ScIr2AuB2 (space group Cmmm)
functional: DFT (PBEsol)
remark: without LO-TO splitting
highest zone-center phonon frequency: 653 cm-1

tetragonal intermetallic Mg$_{3}$Cu$_{2}$In (space group No. 123), (001) in-plane biaxial strain of +1.5%
functional: hybrid DFT (HSE06)
density of states within about 0.2 eV of the Fermi level: 0.281 states/eV per atom

HfZr3C2As2 (space group P3m1)
functional: r2SCAN+rVV10
remark: doubtful: it includes the strain energy of another functional's geometry
formation energy: -1.18 eV/atom

tetragonal ordered CuIn$_{0.5}$Al$_{0.5}$Se$_{2}$ (space group No. 82)
functional: PET-OMAD-S (machine-learned potential)
bulk modulus: 65 GPa

monoclinic cadmium tin iodide (CdSn$_{2}$I$_{6}$) (space group No. 12), [100] axis strained uniaxially by -1%
functional: r2SCAN+SOC
theoretical smallest direct gap: 2.045 eV

orthorhombic intermetallic TiTaMo$_{4}$ (space group No. 65)
functional: DFT (PBEsol)
density of states within about 0.2 eV of the Fermi level: 0.573 states/eV per atom
shear modulus (Hill average): 107.9 GPa
Young's modulus (Hill average): 280.9 GPa
Drude plasma energy (mean over directions): 6.731 eV
resistivity times mean free path, ρλ (mean over directions): 7.871 10⁻¹⁶ Ω m²
Poisson's ratio (Hill average): 0.301

orthorhombic ordered InAs$_{0.75}$Sb$_{0.25}$ (space group No. 38)
functional: PET-MAD-S 1.6 (machine-learned potential)
formation energy: -0.32 eV/atom

orthorhombic SnZn$_{4}$AuCuLa$_{2}$Ge (space group No. 38)
functional: hybrid DFT (HSE06)
formation energy: -0.55 eV/atom